Computed values

Crystal	Symmetry	System	experiment	Functional	Remark	Result
CrTa2Si6	C222, No. 21	(001) slab, 19.4-Å-thick slab	-	DFT (PBE)	doubtful	work function 4.02 eV
CoNiSi4	P4/mmm	neutral Ni vacancy, under -2% of biaxial strain in the (001) plane, 24-atom cell	-	r2SCAN meta-GGA	-	density of states within about 0.4 eV of the Fermi level 0.214 states/eV per atom
β-Si3N4	P63/m	(0001) surface, 5.9 Å film	bulk Si3N4 (amorphous): band gap = 5.0 eV (stoichiometric)	PBE0@PBE	-	calculated band gap 4.31 eV
Sn2SeTe	R-3m, No. 166	-	-	r2SCAN meta-GGA	-	calculated gap between filled and empty levels 0.018 eV
CdZn2S3	Cmc21, No. 36	(100) slab, 17.8-Å-thick slab	-	r2SCAN meta-GGA	-	electron affinity 3.91 eV
AlCrB3	Cm, No. 8	-	-	r2SCAN meta-GGA	doubtful	density of states within about 0.2 eV of the Fermi level 0.144 states/eV per atom
SnHfS2Se2	-	nanosheet	-	DFT-LDA	-	density of states within about 0.4 eV of the Fermi level 0.169 states/eV per atom
zinc-blende SiGe	F-43m	-	Si0.5Ge0.5 (alloy, amorphous): optical gap = 1.45 eV (film, hydrogenated a-Si,Ge:H, about 50 at.% Ge, glow discharge, Tauc plot)	HSE06 hybrid DFT	-	calculated band gap 1.18 eV